Simulation summary

PBEsol+DMFT run on RuCuO4 (space group Pnc2, No. 30), Sn_Ru center, substitution level 1/4 finished: largest persistent d-electron local moment in the paramagnet = 0.467 μ_B, highest instantaneous on-site magnetic moment of the d electrons = 1.792 μ_B
MACE-MPA-0 (machine-learned potential) run on Ag6Al (space group C2/m, No. 12) finished: lowest zone-centre optic mode frequency (negative when imaginary) = 57.93 cm^-1
PBEsol run on CoPTe (space group P21/c, No. 14), (010) face, film thickness 11.5 Å finished: WF = 4.81 eV
PET-OMAD-S+D3(BJ) (machine-learned potential) run on ZrSnSe4 (space group P21/m, No. 11), 2D sheet, 2-layer finished: cleavage energy = 0.67 J/m2
PET-OMAD-S (machine-learned potential) run on TiGaAl (space group I41/amd), neutral Al vacancy, 24-atom cell, from the pure elements finished: E_f = 2.00 eV
PBEsol run on WTiO4 (space group Pmc21) finished: mean atomic volume = 16.4 Å³/atom
HSE06 run on GeS2 (space group Fdd2, No. 43), Sn_Ge center (site 1 of 2), substitution level 1/12 (remark: doubtful: two programs disagree under PBEsol) finished: unit-cell parameter a = 10.98 Å, cell length c = 8.310 Å, ΔV_atom/V_atom = 1.240 %
HISS run on K2CuNbSe4 (space group Fddd, No. 70) finished: calculated energy gap = 2.89 eV